Simulation summary

## SiGe₃O₈ in P3m1, #156
MACE-MPA-0+D3(BJ) (machine-learned potential) results
remark: doubtful: the cell and its end members may not have kept one structure
energy of mixing from SiO2 and GeO2 in the P63/mmc structure: 8.327 meV/atom